When a neutral Pt vacancy (V_Pt) (site 2 of 3) in ordered LaPt₂Ga₁.₅Al₀.₅ [#115] (30-atom cell) is calculated with HISS, the electronic density of states near the Fermi level (within about 0.4 eV) is 0.491 states/eV per atom.
We ran DFT-HSE06 on a Hf₄ZnInC₂(112̄0) slab [#187] (4.9 Å film) and found that its electronic density of states near the Fermi level (within about 0.2 eV) is 0.540 states/eV per atom.
When Pb at the Au position (Pb_Au) in L12 AuCu₃ (1 in 8) is calculated with DFT-PBEsol (remark: doubtful), the ΔE_sub is 1.29 eV.
When Tl at the In position (Tl_In) (4-fold site) in Sr₂Zn₄In₃Ge [#21] (1 in 9) is calculated with PET-MAD-S 1.6 (machine-learned potential), the ΔE_sub is 0.39 eV.